Simulation summary

ordered Ga1.5In0.5O3 in Cm, at 4 GPa / DFT-r2SCAN / theoretical energy band gap 2.28 eV; vs experiment: Ga1.5In0.5O3 (alloy): band gap 4.55 eV (PLD film)
NbO4Sc in Cmmm / SCAN / hole effective mass (harmonic mean over directions) 2.023 m_e
Co2Cu3Ni in P4/mmm / WC / total magnetic moment per atom 0.62 μB/atom
O6PbSr2Zr in P4/mmm / DFT-PBEsol / density 6.489 g/cc / average nearest-neighbor distance ⟨dNN⟩ 2.246 Å / unit-cell edge length a 4.185 Å / unit cell dimension c 8.322 Å / mean distance d_avg of the 6 nearest atoms from the Zr site 2.075 Å